First-principles data

Within r2SCAN with HSE06 band edges, B on Si's site in SiP2O7 (space group P63/m) (in the growth that favours it most) (remark: further charges may be stable) is found to have an E_form (EF at midgap) of 2.59 eV.
O vacancy in CaB4O7 (space group Pmn21) (site 2a at 0 0.78 0.6, in the growth that favours it most) was studied in r2SCAN with HSE06 band edges, where its E_form (EF at midgap) equals 2.43 eV.
Within r2SCAN with HSE06 band edges, a Mg monovacancy in MgGeN2 (magnesium germanium nitride) (space group Cm, #8) (site 2a at 0.25 0 0.75, in equilibrium with the phases into which the crystal would decompose) (remark: further charges may be stable) is found to have an E_form (EF at midgap) of 4.95 eV.
Within r2SCAN with HSE06 band edges, B vacancy in Ag2B2SeS3 (space group C2) (in the growth that favours it most) is found to have an E_form (EF at midgap) of 0.08 eV.